compound & space group & case & method & remark & result & experiment \\
\hline
GaAl$_2$N$_3$ & I4/mmm & uniaxially strained by +3% along [100] & PBE & doubtful & harmonic mean of the directional hole effective masses 0.556 m0 & - \\
BaMg2Sb2 & P-3m1 & at 1.5 GPa & AM05 & - & harmonic mean of the directional hole effective masses 0.228 m0 & - \\
Ga$_2$AlN$_3$ & P3m1 & - & PBEsol & - & harmonic mean of the directional hole effective masses 0.457 m0; polycrystalline shear modulus in the Voigt-Reuss-Hill approximation 109.2 GPa; polycrystalline Young's modulus (Hill) 275.7 GPa; C$_{11}$ 374.3 GPa; C$_{12}$ 119.6 GPa & - \\
La$_2$Se$_2$S & P$\bar{3}$m1 & - & AM05 & - & harmonic mean of the directional hole effective masses 0.385 m0 & - \\
cubic InP & F$\bar{4}$3m & biaxial ε$_∥$ = +1%, (111) plane & PBEsol & - & harmonic mean of the directional hole effective masses 0.100 m0; strain energy E$_s$ 2.142 meV/atom; mean in-plane normal stress in the tension-positive convention 1.357 GPa & unstrained InP (F-43m): hole mass 0.56 m_e (300 K) \\
rutile-type SiO$_2$ & - & at 16 gigapascals & TASK & - & harmonic mean of the directional hole effective masses 1.011 m0 & - \\
ZnSe & F$\bar{4}$3m & in the ZnS lattice & r2SCAN & - & harmonic mean of the directional hole effective masses 0.290 m0 & unstrained ZnSe (phase not stated): hole mass 0.6 m_e (300 K, zincblende and wurtzite not distinguished) \\
GaBNP & P3m1 & biaxial ε$_∥$ = +3%, (0001) plane & PBEsol & doubtful: the gap is so narrow that the bands may be inverted & harmonic mean of the directional hole effective masses 0.376 m0 & - \\
GaBP$_2$ & P$\bar{4}$m2 & - & LDA & doubtful: the gap is so narrow that the bands may be inverted & harmonic mean of the directional hole effective masses 0.255 m0 & - \\
zinc-blende BP & F-43m & +2.4% biaxial strain in the (001) plane, other dimensions held & r2SCAN & - & harmonic mean of the directional hole effective masses 0.245 m0 & - \\
3C-SiC & F$\bar{4}$3m & uniaxially strained by +2% along [110] & GFN1-xTB (tight binding) & - & harmonic mean of the directional hole effective masses 0.731 m0; strain energy E$_s$ 4.825 meV/atom; uniaxial tensile stress (negative in compression) 6.834 GPa & unstrained SiC (3C, F-43m): hole mass 0.45 m_e \\
cubic BAs & - & - & SCAN & - & harmonic mean of the directional hole effective masses 0.230 m0 & - \\